DFT results

HSE06 hybrid DFT predicts that N4 O4 Si5 (Pmn2_1) has a theoretical electronic band gap of 6.3 eV.

r2SCAN meta-GGA gives the Na1 S3 Zr2(01-12) surface (P-3m1) a vacuum work function of 3.1 eV.

r2SCAN meta-GGA gives Co1 Mn1 Ni1 Si1 (F-43m) a total magnetic moment per atom of 1.5 μ_B/atom.

the study of a defect (r2SCAN+rVV10, against HSE06's band edges) gives H_i in Hf2 O2 S1 Se1 (P4mm) a defect formation energy (DFE) with EF at the center of the band gap, under defect-favoring growth conditions of 2.18 eV.

r2SCAN+rVV10 gives the Al7 Te10(21-31) surface (R32) (remark: perhaps lowered by a distortion) a specific surface energy of 0.5 J/m².

r2SCAN+U predicts that Pb2ThO4 (P42/mbc) has a total magnetic moment per atom of 0.0 μ_B/atom.

derived from HSE06, and from the study of self-trapping (r2SCAN+rVV10, with the carrier's self-interaction removed), with any spin-orbit correction gives H1 In2 N1 Rb6 S5 (P1) a theoretical conduction band minimum relative to the small hole polaron level, with any spin-orbit correction to Eg of 1.66 eV.

r2SCAN meta-GGA gives B1 In1 Ti1 (P-6m2) an incompressibility of 127 GPa.